Computed values

reaction RhCp(CO)2* → RhCp(CO)* + CO* on Rh(211) precovered with 1.7 (Cp) per nm², cell cross-section 1.78 nm^2 by harmonic transition-state theory on rev-vdW-DF2 (remark: this method missed its lab check on clean surfaces' barriers; the layer rearranges into a higher form than its reference, and a lower one may exist; an adsorbate's ring lies on the surface, and has nearly left its metal; the search may have missed a lower arrangement of the layer; may be too fast, as any rise to the separated fragments isn't counted) → log10(kf/s⁻¹) at 200 °C 10.3, log10(kf/s⁻¹) at 300 °C 10.8, log10(kf/s⁻¹) at 400 °C 11.1